DFT results

Formula; Space group; Functional; Result
ZrNiAs; P-6m2; r2SCAN; "size of the Ni NMR quadrupolar coupling C_Q 7.67 MHz; frequency of the uppermost Ni NQR line 3.83 MHz; V_zz at the As nucleus 0.16 ×10²¹ V/m²; EFG asymmetry parameter η at the As site 0.00; size of the As NMR quadrupolar coupling C_Q 1.22 MHz; frequency of the uppermost As NQR line 0.612 MHz"
Sr3MgIn2; P4/mmm; r2SCAN; "size of the In NMR quadrupolar coupling C_Q 24.6 MHz; frequency of the uppermost In NQR line 4.09 MHz"